DFT results

## ZnCrSe2 (space group No. 115)
HSEsol results
remark: the magnetic order is undecided
magnetic moment per atom: 1.00 μB/atom

## BaPr2Cu2 (space group No. 65)
r2SCAN+rVV10 results
shear modulus: 10 GPa
Young's modulus (Y): 26 GPa